Simulation summary

| Compound | Space group | Case | Method | Electronic DOS in a window of about ±0.4 eV centered on the Fermi energy [states/eV per atom] |
|---|---|---|---|---|
| Ta16Cu2Au2AlGa3 | I422 | - | OFR2 | 0.664 |
| CuCo2Al3 | I4/mmm | under +6.75% shear between [100] and [001] | DFT (LDA) | 0.513 |
| TlInCuCl2Br2 | Cmcm | - | hybrid DFT (HSE06) | 0.346 |
| Ti2TaNbNi2Ge10 | I4/mmm | - | DFT (r2SCAN) | 0.446 |